DFT results

r2SCAN run on lanthanum iridium phosphide (La₂Ir₅P₂) in P4/mmm finished: energy width ΔE of the hyperbolic window = 0.02 eV, average interband ε₂ between 800 and 2500 nm = 39
r2SCAN+rVV10 run on La6Se5 in C2/m finished: La 5d projected DOS at the Fermi level (states/eV per La atom) = 0.83, La 4f projected DOS at the Fermi level (states/eV per La atom) = 0.16, Se 4p projected DOS at the Fermi level (states/eV per Se atom) = 0.060
r2SCAN+rVV10 run on rubidium sodium indium bromide (RbNa₂InBr₆) in R3 finished: computed energy band gap = 3.25 eV
r2SCAN shifted to the HSE06 gap run on ordered CuI₀.₅Cl₀.₅ in I4̄2d finished: long-wavelength refractive index = 2.17, high-frequency dielectric constant = 4.70, refractive index n (λ = 589 nm) = 2.27, Δn(λ → ∞) = 0.011, Δn(589 nm) = 0.015, photon energy at which the direct absorption coefficient reaches 1 μm⁻¹ = 2.56 eV